According to r2SCAN, URu3B2 in P6/mmm has a shear modulus of 143 GPa and a modulus of elasticity of 362 GPa.

At the r2SCAN level, EuZnGe in P63/mmc shows a shear modulus of 44 GPa and a modulus of elasticity of 105 GPa.